We ran DFT-LDA on tetragonal AlB₃N₄ (space group P4̄m2) and found that its mean electron effective mass is 0.47 m_e.
When VFeNiSi (space group I-4m2) is calculated with PW91 (remark: doubtful: it includes the strain energy of another functional's geometry), the formation energy is -0.36 eV/atom.
We ran PBE+D3(BJ) on monoclinic Lu₂PCl₂Br (space group P2/m) and found that its volume is 30.2 Å³/atom.
We ran HSE on orthorhombic SrPbHf₂O₆ (space group Pmm2) and found that its calculated band gap is 4.62 eV.
We ran GGA-PBE on monoclinic CoCu₃Al₈ (space group C2) and found that its density of states within about 0.4 eV of the Fermi level is 0.395 states/eV per atom.
When hexagonal ScAl₂B₃N₆ (space group P6̄m2) is calculated with rVV10, the density of states within about 0.4 eV of the Fermi level is 0.125 states/eV per atom.
When tetragonal ordered Ti₀.₅Zr₀.₅C (space group P4/mmm) is calculated with PET-OMAD-S (machine-learned potential), the bulk modulus is 223 GPa.
When rhombohedral NiFeOS (space group R3m) is calculated with GGA-PBEsol (remark: doubtful), the density of states within about 0.2 eV of the Fermi level is 0.540 states/eV per atom, the mean Fermi velocity is 1.703 10⁵ m/s, the spin polarisation near the Fermi level is -37.59 % and the largest spin moment on one atom is 2.891 μB.